| compound | space group | case | method | remark | result | experiment |
|---|---|---|---|---|---|---|
| LaAuIn | - | (001) film, about 12 Å thick (on the ordered crystal's own axes) | r²SCAN | - | E$_{vac}$ − E$_{F}$ 2.92 eV | - |
| CoHfGe | Pnma | (001) surface, 7.1 Å film | vdW-DF-C09 | - | electronic DOS in a window of about ±0.2 eV centered on the Fermi energy 0.733 states/eV per atom | - |
| Sr2Ag6Sn | P-3m1 | (11-20) surface, 11.9 Å film | HSE06 | doubtful: it includes the strain energy of another functional's geometry | surface formation energy 0.64 J m⁻² | - |
| B-Ta$_{2}$O$_{5}$ | - | (110) surface, 9.1 Å film | HSEsol | - | calculated band gap 4.41 eV | bulk Ta2O5 (phase not stated): band gap = 3.9 eV |